* ZrGeO4 (Cmmm), (010) surface, 16.9 Å film: PBEsol ionisation energy 7.20 eV
* δ-TiH2 (Fm-3m), (111) surface, 7.7 Å film: PBE work function Φ 4.15 eV
* hexagonal Li₂MgPb (P6₃/mmc, hexagonal), neutral lithium on the lead site (Li_Pb), supercell of 24 atoms: r²SCAN (remark: doubtful: the moment doesn't fit the electron count, so bands are partly filled on this k-mesh) total magnetization of the cell 1.518 Bohr magnetons, highest spin magnetic moment among all atomic sites 0.027 Bohr magnetons
* rhombohedral BiSbSnTe₄ (R3m, rhombohedral): rev-vdW-DF2 unit-cell edge length a 4.402 Å, unit-cell parameter c 41.86 Å, calculated density 6.806 g/cm3, mean NN distance 3.073 Å, mean layer spacing 13.95 Å
* trigonal CGeSi₂(112̄0) surface (P3m1, trigonal), slab thickness = 5.1 Å: LDA specific surface energy 0.82 J m-2
* monoclinic CoGePtSi(001) surface (P2₁, monoclinic), slab thickness = 11.0 Å: revPBE near-Fermi-level density of states (DOS, window half-width ≈ 0.2 eV) 0.427 states/eV per atom
* monoclinic NbO₈ScTaY (P2, monoclinic): PBE atomic volume 12.5 Å^3/atom
* monoclinic GeN₄Si₂(010) surface (P2₁/m, monoclinic), slab thickness = 4.4 Å: LDA calculated bandgap energy 0.66 eV
* orthorhombic Fe₅Ni(010) surface (Cmmm, orthorhombic), slab thickness = 18.1 Å: PBE mean NN distance 2.453 Å, slab thickness between the outermost nuclei 16.02 Å, minimum distance between any two atoms 2.425 Å
* trigonal H₃Li₂Na(101̄0) surface (P3̄m1, trigonal), slab thickness = 13.1 Å: MACE-MPA-0+D3(BJ) (machine-learned potential) specific surface energy 1.14 J m-2
* tetragonal Al₂AsInSb₂(100) surface (I4̄m2, tetragonal), slab thickness = 8.6 Å: PBEsol+D3(BJ) (remark: doubtful: it includes the strain energy of another functional's geometry) specific surface energy 0.81 J m-2
* tetragonal B₄Y(100) surface (P4/mbm, tetragonal), slab thickness = 3.5 Å: PET-OMat-S (machine-learned potential) specific surface energy 1.86 J m-2
* Ru, (0001)-oriented slab, t ≈ 8 Å, outermost Ru atoms replaced with Co: vdW-DF-cx total magnetic moment per atom 0.76 Bohr magnetons per atom
* hcp Al: AM05 near-Fermi-level density of states (DOS, window half-width ≈ 0.2 eV) 0.410 states/eV per atom, average Fermi velocity 14.94 10⁵ m/s
* trigonal Al₅As₃GaP₃ (P3m1, trigonal), neutral vacancy on the aluminum sublattice (V_Al) (site 2 of 5), 48-atom cell, chemical potentials of the pure elements: PBEsol (remark: doubtful: it includes the strain energy of another functional's geometry) energy of formation 4.60 eV
* monoclinic Al₄GeO₈(001) surface (C2/m, monoclinic), slab thickness = 7.6 Å: PBE calculated minimum direct band gap 1.710 eV
* K3MgCd2F9 (P-3m1): PBEsol atomic volume 15.3 Å^3/atom
* triclinic Bi₄SSb₄SeTe₁₀ (P1, triclinic): PBEsol+D3(BJ) (remark: doubtful: the gap is so narrow that the bands may be crossed or inverted) calculated bandgap energy 0.12 eV
* 9R-SZn: LDA unit-cell edge length a 3.741 Å, unit-cell parameter c 27.60 Å, calculated density 4.354 g/cm3, mean NN distance 2.293 Å, minimum distance between any two atoms 2.292 Å [expt.: a = 3.82, c = 28.08 Å (9R, hexagonal axes), density = 4.13 g/cm³ (matraite (3R), calculated from cell for pure SZn, X-ray)]
* tetragonal Ga₂NbSc (P4/mmm, tetragonal): PBEsol ΔE_f -0.44 eV per atom
* tetradymite-type Sb₂SeTe₂, two-dimensional structure, layer count 1: PBE+D3 ionisation energy 4.88 eV
* CsCl-type HgLi: PBEsol calculated bandgap energy 0.00 eV
* trigonal Al₂Cu (P3̄m1, trigonal), manganese-for-copper substitution (Mn_Cu), 1 in every 9 substituted: PW91 spin polarisation near the Fermi level -21.54 %, total magnetization of the cell 2.591 Bohr magnetons, highest spin magnetic moment among all atomic sites 2.608 Bohr magnetons
* cubic Ce₃HfO₈ (Pm3̄m, cubic): PBE atomic volume 12.9 Å^3/atom